Computed values

DFT (r2SCAN) predicts that ordered In₀.₅Ga₀.₂₅Al₀.₂₅Sb in Amm2, orthorhombic (+1% biaxial strain in the (001) plane) has a volume of 32.4 Å³/atom.
WC predicts that Hf₂TiWAlN₅ in Imm2, orthorhombic has a theoretical band gap of 0.00 eV.
DFT (LDA) gives Heusler Ni₂MnSb a density of states within about 0.2 eV of the Fermi level of 0.555 states/eV per atom, a mean Fermi velocity of 4.522 10⁵ m/s, a spin polarisation near the Fermi level of -8.93 % and a largest spin moment on one atom of 3.360 μB.
DFT-PBEsol predicts that TiCdBr₆ in R3̄, rhombohedral has a volume of 27.0 Å³/atom.
PET-MAD-S 1.6 (machine-learned potential) predicts that Cu₅SrTe₆ in C2/m, monoclinic has a lowest optical phonon at the zone centre (negative if imaginary) of 17.20 cm⁻¹.
hybrid DFT (HSE06) gives orthorhombic perovskite ZrCaO₃ (at 4 GPa) a theoretical band gap of 5.74 eV.
GLLB-SC gives cubic BAs a hole mass (harmonic mean over directions) of 0.229 m_e.
B3LYP gives LaAg3Sb2 in P-3m1 (remark: doubtful) a theoretical band gap of 0.52 eV.
DFT (r2SCAN) predicts that Mg5RhCu in P4/mmm has a formation energy of -0.13 eV/atom.
LAK predicts that an atomically thin sheet of ordered SnSe₀.₅Te₀.₅ (-1% biaxial strain in its plane) (remark: doubtful: it relaxed to a cell whose proportions differ from the given one's by over 8%) has a hole mass (harmonic mean over directions) of 0.620 m_e, an energy relative to the unstrained cell of 1.618 meV/atom and a mean in-plane stress, positive in tension of -0.389 N/m.
MGGAC predicts that MoRu12 in Im-3 (+1.5% biaxial strain in the (001) plane) has a density of states within about 0.4 eV of the Fermi level of 1.120 states/eV per atom.
GAM predicts that Li₄Sc₃Si₄ in Immm, orthorhombic (on the lattice of Sc3Cu4Si4) has a density of states within about 0.4 eV of the Fermi level of 0.259 states/eV per atom.
mTASK gives ScLiK₂Br₆ in P4/mbm, tetragonal a hole mass (harmonic mean over directions) of 1.170 m_e.
DFT (r2SCAN) gives ordered Cd₀.₅Zn₀.₅GeAs₂ in I4̄, tetragonal (+1.6% uniaxial strain along [001]) an energy relative to the unstrained cell of 1.167 meV/atom and a uniaxial stress, positive in tension of 1.024 GPa.
DFT (r2SCAN) predicts that ordered HgSnAs₀.₅Sb₁.₅ in C2, monoclinic has a volume of 33.3 Å³/atom.
OFR2 predicts that Ag2CuNTe4 in P-42c (remark: doubtful: it includes the strain energy of another functional's geometry) has an energy relative to the I-4 order of 5.962 meV/atom.
MVS predicts that pyrochlore Ta₂Ca₂O₇ (-1% uniaxial strain along [110]) has a hole mass (harmonic mean over directions) of 1.767 m_e.
hybrid DFT (HSE06) gives Pt₃Se₂ in R32, rhombohedral a theoretical band gap of 0.00 eV.
mTASK gives ordered CdS₀.₄Se₀.₂Te₀.₄ in I4mm, tetragonal a reflectance at 589 nm of 20.39 %, a refractive index at 589 nm of 2.643, an extinction coefficient at 589 nm of 0.100, a refractive index at 193 nm of 1.601 and an extinction coefficient at 193 nm of 1.600.
MACE-MPA-0 (machine-learned potential) gives Fe₄Mn in C2/m, monoclinic (+3.6% biaxial strain in the (001) plane, other dimensions held) an energy relative to the unstrained cell of 30.77 meV/atom and a mean in-plane stress, positive in tension of 11.40 GPa.
PET-OMAD-S (machine-learned potential) predicts that Pt₂ScY in P4/mmm, tetragonal has an elastic constant C44 of 44.55 GPa, a Poisson's ratio (Hill average) of 0.353, a longitudinal speed of sound in a polycrystal of 3.916 km/s, a transverse speed of sound in a polycrystal of 1.864 km/s and an elastic Debye temperature of 234.5 K.
LAK gives TaSTe in F4̄3m, cubic a formation energy of -0.71 eV/atom.
SCAN predicts that PbAg₂BaSSe₃ in Cm, monoclinic (remark: doubtful: it includes the strain energy of another functional's geometry) has a formation energy of -0.71 eV/atom.
DFT (r2SCAN) gives Mn4Si7 in P-4c2 (-0.8% uniaxial strain along [001]) a mean transverse strain of 0.159 %.